Computed values

crystal  symmetry  system  theory  result
Zr2TiHfO8  P-42m  -1.5% uniaxial strain parallel to [001]  PET-MAD-S 1.6 (machine-learned potential)  strain energy 2.309 meV/atom; σ_uniaxial (tensile > 0) -4.647 GPa
La2Au4GaSb  R-3m  +2.4% biaxial strain in the (10-10) plane, other dimensions held  DFT (PBEsol)  strain energy 13.12 meV/atom; mean in-plane stress σ∥ (positive = tensile) 3.706 GPa
ordered Mg0.5Zn0.5Se  P63mc  +2.4% (0001) biaxial strain  PET-MAD-S 1.6 (machine-learned potential)  strain energy 8.523 meV/atom; mean in-plane stress σ∥ (positive = tensile) 2.245 GPa
MnCdSeTe  Cm  uniaxial [100] strain of +1.5%, laterally clamped  SevenNet-l3i5 (machine-learned potential)  strain energy 1.224 meV/atom; σ_uniaxial (tensile > 0) 0.837 GPa
Ti3ScN4  Pm-3m  -1% (001) biaxial strain  PET-OMAD-S (machine-learned potential)  strain energy 3.893 meV/atom; mean in-plane stress σ∥ (positive = tensile) -6.701 GPa
Zn5C2Te  P-62m  -3% (0001) biaxial strain  MACE-MPA-0+D3(BJ) (machine-learned potential)  strain energy 10.77 meV/atom; mean in-plane stress σ∥ (positive = tensile) -3.623 GPa
Ge3SiO8  C2/m  +1.5% shear strain between [100] and [010]  PET-OMat-S (machine-learned potential)  strain energy 0.977 meV/atom; shear stress component 2.241 GPa
Ga4Te2SeS  -  sheet, in-plane εxx = εyy = -2.4%  PET-OMat-S (machine-learned potential)  strain energy 9.946 meV/atom; mean normal membrane stress (tension positive) -2.072 N/m